Simulation summary

formula & space group & system & method & remark & result \\
\hline
TiSe$_3$ (titanium triselenide) & P2$_1$/m & +3.6% shear strain between [010] and [100] & r2SCAN+D3(BJ) & doubtful: the gap is so narrow that the bands may be crossed or inverted & computed smallest valence-to-conduction band gap at the same k-point 0.150 eV \\
Ca2In2S5 & P-3m1 & -0.8% biaxial strain in the (0001) plane & HSE06+D3 & - & computed smallest valence-to-conduction band gap at the same k-point 1.786 eV; strain energy E$_s$ 1.131 meV per atom; average of the two in-plane principal stresses (tension taken as positive) -0.836 GPa \\